DFT results

* amorphous InGaZnO4 of low density (4.75 g/cm³), Ga atom (bonded to 4 O; 3.27 Å from the defect) at an O vacancy (charge 0; the missing O was bonded to 1 In and 2 Ga; nearest metals In at 1.6 Å, Ga at 1.6 Å, Ga at 2.5 Å, Ga at 3.3 Å and Ga at 3.6 Å): HSE06 on r2SCAN geometries (remark: such values missed their lab check; a learned potential made the glass; includes a lasting rearrangement of the glass) ⁷¹Ga quadrupole coupling constant (C_Q) 10.1 MHz